Computed values

NH₂/NH-terminated amorphous Si₃N₄ (4.3 NH₂/nm², 4.3 NH/nm²), reaction Ru(chd)(CO)3 → Ru(chd)(CO)2* + CO (Ru(chd)(CO)3 = tricarbonyl(1,3-cyclohexadiene)ruthenium) at a full inhibitor layer of acetylacetone (enol) (bound by Hacac + NH2* → C5H7O2* + NH3; 3.4 per nm²), 1.16 nm² surface unit cell, gas-phase pressure of 10 Pa by transition-state theory on ωB97M-V//r2SCAN+rVV10 (remark: not checked against measurements; from a constrained structure, not a true saddle; its edge-sharing tetrahedra may be unusually reactive; one patch of a glass that a learned potential made; the slab has a lower form; with estimated vibrations) → log10(k/s⁻¹) from the adsorbed state at 250 °C -37.9
methylated amorphous SiO₂ with 2.8 Si-CH₃/nm² and 1.4 OH/nm² (model of SiOCH), reaction PH2(tBu) → C4H10P* + H* (by P-H scission, with the H going to the surface's O, opening one of the surface's Si-O bonds; PH2(tBu) = (tert-butyl)phosphine), 1.45 nm² surface unit cell, gas-phase pressure of 10 Pa by transition-state theory on rev-vdW-DF2//r2SCAN+rVV10 (remark: this method missed its lab check on sticking probabilities; one patch of a glass that a learned potential made; the slab may have a lower form; with estimated vibrations) → log10(k/s⁻¹) from the adsorbed state at 250 °C -16.3
hydroxylated monoclinic HfO₂(1̄11) surface with 2.3 terminal and 2.3 bridging OH groups per nm², reaction aniline → NHPh* + H* (by N-H scission), 1.31 nm² surface unit cell, gas-phase pressure of 10 Pa by transition-state theory on rev-vdW-DF2//r2SCAN+rVV10 (remark: this method missed its lab check on sticking probabilities; the adsorbed and transition states count from slightly different forms of the surface; the reference surface relaxed to a lower form; the surface rearranged as it relaxed; with estimated vibrations) → log10(k/s⁻¹) from the adsorbed state at 250 °C 5.4
Ru(0001) (clean surface), reaction Si(nPr)(OMe)3 → Si(nPr)(OMe)2* + OMe* (Si(nPr)(OMe)3 = trimethoxy(propyl)silane), 1.01 nm² surface unit cell, gas-phase pressure of 10 Pa by transition-state theory on rev-vdW-DF2//r2SCAN+rVV10 (remark: this method missed its lab check on sticking probabilities) → log10(k/s⁻¹) from the adsorbed state at 250 °C 10.8
bare Mo(110), reaction [C6H17N2Si]* + Mo(PhEt)2 → [C6H17N2Si]Mo(PhEt)* + PhEt (Mo(PhEt)2 = bis(ethylbenzene)molybdenum) at a full inhibitor layer of bis(dimethylamino)dimethylsilane (bound by SiMe2(NMe2)2 → SiC6H17N2* + ½ H2; 2.0 per nm²), 1.54 nm² cell, gas at 10 Pa by transition-state theory on rev-vdW-DF2//r2SCAN+rVV10 (remark: not checked against measurements; an unconfirmed saddle; with estimated vibrations) → log10(k/s⁻¹) from the adsorbed state at 250 °C -9.3
amorphous Al₂O₃ with 7.2 OH per 100 Å² of surface, reaction AlMe3 → AlMe2* + Me* (AlMe3 = trimethylaluminium) at a full inhibitor layer of aniline (bound by aniline + OH* → C6H6N* + H2O; 4.5 per nm²), 1.11 nm² surface unit cell, gas-phase pressure of 10 Pa by transition-state theory on ωB97M-V//r2SCAN+rVV10 (remark: not checked against measurements; from a constrained structure, not a true saddle; one patch of a glass that a learned potential made; the slab has a lower form; with estimated vibrations) → log10(k/s⁻¹) from the adsorbed state at 250 °C -3.3
clean (100) surface of TiN, reaction [C4H9S]* + Hf(NMe2)4 → NMe2* + [C4H9S]Hf(NMe2)3 (Hf(NMe2)4 = tetrakis(dimethylamido)hafnium) at a full inhibitor layer of butanethiol (bound by BuSH → C4H9S* + ½ H2; 5.6 per nm²), 1.78 nm² surface unit cell, gas-phase pressure of 10 Pa by transition-state theory on optB88-vdW//r2SCAN+rVV10 (remark: not checked against measurements; from a constrained structure, not a true saddle; its electronic state is in doubt; the reference layer relaxed to a lower form; with estimated vibrations) → log10(k/s⁻¹) from the adsorbed state at 250 °C -59.7
W(110) (clean surface), reaction SiH3(NiPr2) → SiH3* + NiPr2* (SiH3(NiPr2) = (diisopropylamino)silane), 1.13 nm² surface unit cell, gas-phase pressure of 10 Pa by transition-state theory on optB88-vdW//r2SCAN+rVV10 (remark: r2SCAN+rVV10 missed its lab check on sticking probabilities; with estimated vibrations) → log10(k/s⁻¹) from the adsorbed state at 250 °C 7.3